First-principles data

When H interstitial near the nitrided SiO₂/4H-SiC interface on the polar (0001) and (000-1) faces (1.2 Å into the amorphous SiO2 from interface 2, the C face, (000-1), of 4H-SiC against nitrided SiO2, bonded to 1 N at charge +1, bonded to 1 O at charge -1) is calculated with HISS (remark: one site in one model; shallow levels aren't counted; the H stays a proton, with its electrons on the stack's own atoms; its depth differs with its charge), the most stable defect charge state at the valence-band edge of 4H-SiC is 1 e and the q(EF = EC), 4H-SiC is -1 e.